DFT results

When the recoil ejection of CuH from the surface of initially clean Cu(110) surface with H at a coverage of 1.4 × 10¹⁴ cm⁻² (outward-normal kick to the whole CuH group incl. shared ligands, 7 Cu-Cu and 2 H-Cu bonds to the surface, Cu 0.51 Å below the highest atom, 0.72 nm² cell, 0 K, single trajectory at 4.787 eV recoil) is calculated with r2SCAN molecular dynamics, the CuH kinetic energy perpendicular to the surface at 13.99 fs is 4.26 eV, the CuH kinetic energy perpendicular to the surface at 29.39 fs is 3.51 eV, the CuH kinetic energy perpendicular to the surface at 44.79 fs is 2.67 eV, the CuH kinetic energy perpendicular to the surface at 64.16 fs is 1.92 eV, the CuH kinetic energy perpendicular to the surface at 88.36 fs is 1.27 eV and the CuH kinetic energy perpendicular to the surface at 115.86 fs is 0.85 eV.